DFT results

Calculations on the reaction O-H* + Si2Cl6 → O-Si(SiCl3)Cl2* + HCl (first ligand exchange; SiCl3 = trichlorosilyl) on dried amorphous SiO2, with strained, exposed Si and 1.4 free OH per nm² (computational cell spanning 1.45 nm^2) with HSE06-D3(BJ)//r²SCAN+rVV10 (remark: r2SCAN+rVV10 missed its lab check on barriers; one patch of a glass that a learned potential made) yield a transition-state energy (relative to the separated reactants) of 0.02 eV and a reverse barrier (from the adsorbed products) of 0.66 eV.

Calculations on the reaction of Ti(CH3O)2Br2 with CH3OH to form Ti(CH3O)3Br and HBr in the gas phase with transition-state theory with Eckart tunneling on ωB97M-V//ωB97X-D3(BJ) (remark: this method missed its lab check on rates) yield a log10 of the reaction probability per collision (100 °C, high-pressure limit) of -6.2, a log10 of the reaction probability per collision (200 °C, high-pressure limit) of -6.1, a log10 of the reaction probability per collision (300 °C, high-pressure limit) of -6.0 and a log10 of the reaction probability per collision (400 °C, high-pressure limit) of -6.0.